{"compound": "Sr2Al2GeO7", "space_group": "P21", "method": "DFT (r2SCAN)", "electrons per atom (filled shells, O 2p)": 5.2, "band centre from the valence band top (filled shells, O 2p) [eV]": -2.07}
{"compound": "Pd9Zr2Hf", "space_group": "P4/mmm", "method": "DFT (r2SCAN)", "calculated band gap with spin-orbit coupling [eV]": 0.00}
{"compound": "HfAgSr2S5", "space_group": "Cmc21", "method": "DFT (r2SCAN)", "states at the Fermi level per eV per atom of its element (Ag 4d)": 0.45, "states at the Fermi level per eV per atom of its element (Sr 4d)": 0.046, "states at the Fermi level per eV per atom of its element (Hf 5d)": 0.066, "states at the Fermi level per eV per atom of its element (S 3p)": 0.41}
{"compound": "low-temperature GaLiSi2O6 clinopyroxene", "method": "r2SCAN shifted to the HSE06 gap", "onset of direct absorption at 1 per μm [eV]": 6.96, "calculated onset above band gap [eV]": 0.38, "onset of direct absorption at 10 per μm [eV]": 7.85, "direct absorption at 589 nm [per μm]": 0.00, "efficiency of an ideal solar cell 0.5 μm thick by direct absorption [%]": 0.0}
{"compound": "In3Nb12Ta", "space_group": "Pmmm", "method": "DFT (r2SCAN)", "mean Bader charge (Ta) [e]": -0.37, "mean Bader charge (Nb) [e]": 0.24, "mean Bader charge (In) [e]": -0.85}
{"compound": "Ac2CrTeO8", "space_group": "P-1", "method": "DFT (r2SCAN)", "hole mass (at 9° from a) [m_e]": 3.5, "hole mass (at 12° from c) [m_e]": 8.9}
{"compound": "Y4CuBi", "space_group": "P21/m", "method": "DFT (r2SCAN)", "quadrupole coupling size (Bi) [MHz]": 226, "highest NQR line (Bi) [MHz]": 37.5}
{"compound": "MgF2·2H2O", "space_group": "C2/m", "method": "r2SCAN+rVV10", "hole mass (at 16° from c) [m_e]": 1.4, "hole mass (at 16° from the normal to the bc plane) [m_e]": 3.2}
{"compound": "Cu5Ge2Se7", "space_group": "C2", "method": "DFT (r2SCAN)", "states at the Fermi level [per eV per atom]": 0.36}
{"compound": "Ga3Pt4PdY2", "space_group": "P-4m2", "method": "DFT (r2SCAN)", "electrons per atom (filled shells, Y 4d)": 1.9, "band centre from the Fermi level (filled shells, Y 4d) [eV]": -2.98, "electrons per atom (filled shells, Pd 4d)": 9.3, "band centre from the Fermi level (filled shells, Pd 4d) [eV]": -2.97, "electrons per atom (filled shells, Pt 5d)": 9.0, "band centre from the Fermi level (filled shells, Pt 5d) [eV]": -3.70}
{"compound": "LiGdC2O6", "space_group": "C2/c", "method": "DFT (r2SCAN)", "quadrupole coupling size (Gd) [MHz]": 235, "highest NQR line (Gd) [MHz]": 133, "field gradient Vzz (C) [×10²¹ V/m²]": 3.07, "field gradient's asymmetry (C)": 0.04}
{"compound": "ZnY6S4", "space_group": "Cmcm", "method": "DFT (r2SCAN)", "plasma frequency [eV]": 2.56, "rms Fermi velocity [×10⁵ m/s]": 3.27, "resistivity times mean free path [×10⁻¹⁶ Ω m²]": 26.6, "lowest plasma frequency [eV]": 2.21, "highest plasma frequency [eV]": 2.76, "resistivity times mean free path along best axis [×10⁻¹⁶ Ω m²]": 23.8}
{"compound": "GaPd4Sr2As3", "space_group": "P-4m2", "method": "DFT (r2SCAN)", "electrons per atom (filled shells, Pd 4d)": 9.3, "band centre from the Fermi level (filled shells, Pd 4d) [eV]": -3.37, "electrons per atom (filled shells, Ga 4s)": 1.4, "band centre from the Fermi level (filled shells, Ga 4s) [eV]": -6.33, "electrons per atom (filled shells, Ga 4p)": 2.1, "band centre from the Fermi level (filled shells, Ga 4p) [eV]": -2.99}
{"compound": "Zn6Ag5La3", "space_group": "Immm", "method": "DFT (r2SCAN)", "colour CIELAB (L*)": 84, "colour CIELAB (a*)": 1, "colour CIELAB (b*)": 5, "colour CIELAB (C*)": 5}
{"compound": "Ga2Cu2Se7Cl8", "space_group": "C2/c", "method": "hybrid DFT (HSE06)", "calculated band gap [eV]": 2.7}
{"compound": "CuCeSrTe3", "space_group": "Cmcm", "method": "r2SCAN+rVV10", "magnetic moment [μB per atom]": 0.0}
{"compound": "Cr2AuS4", "space_group": "Fd-3m", "system": "197Au Mössbauer spectroscopy", "method": "DFT (r2SCAN)", "quadrupole splitting (Au) [mm/s]": 0.00}
{"compound": "CuAg2HF6", "space_group": "Pmn21", "method": "r2SCAN+U", "field gradient Vzz (Ag) [×10²¹ V/m²]": 10.2, "field gradient's asymmetry (Ag)": 0.73, "field gradient Vzz (Cu) [×10²¹ V/m²]": -14.7, "field gradient's asymmetry (Cu)": 0.04, "quadrupole coupling size (Cu) [MHz]": 78.4, "highest NQR line (Cu) [MHz]": 39.2}
{"compound": "SnGaSr2As", "space_group": "P21/m", "method": "r2SCAN+rVV10", "interband onset [eV]": 0.67, "sunlight absorbed by an opaque piece [%]": 60, "daylight through a 10 nm film [%]": 37, "width of hyperbolic range [eV]": 0.00, "mean interband ε2 from 800 to 2500 nm": 9.3}
{"compound": "Ga2SrS4", "space_group": "Fddd", "method": "DFT (r2SCAN)", "electron effective mass [electron masses]": 0.73}
{"compound": "MnV2Si6", "space_group": "C222", "method": "DFT (r2SCAN)", "log moment slope with log volume": 6.26, "hydrostatic bulk modulus [GPa]": 181}
{"compound": "Zn2Ag3Mg", "space_group": "Cmmm", "method": "DFT (r2SCAN)", "mean Bader basin volume (Mg) [Å³]": 5.9, "mean Bader basin volume (Ag) [Å³]": 21.1, "mean Bader basin volume (Zn) [Å³]": 14.1}
{"compound": "ZnInGa2", "space_group": "P4/mmm", "method": "DFT (r2SCAN)", "electrons per atom (filled shells, Zn 3d)": 9.9, "band centre from the Fermi level (filled shells, Zn 3d) [eV]": -7.78, "electrons per atom (filled shells, In 5s)": 1.2, "band centre from the Fermi level (filled shells, In 5s) [eV]": -4.64, "electrons per atom (filled shells, In 5p)": 1.7, "band centre from the Fermi level (filled shells, In 5p) [eV]": -4.38}
{"compound": "V2TiS6", "space_group": "C2/m", "method": "r2SCAN+rVV10", "formation energy [eV per atom]": -1.2}